First-principles data

## ScPt5Sb in P4/mmm, tetragonal
PET-OMat-S (machine-learned potential) results
volume: 18 Å³/atom